{"formula": "hexagonal AsCaLi", "sg": "P63/mmc", "xc": "DFT (PBEsol)", "electron effective mass [m0]": 0.45}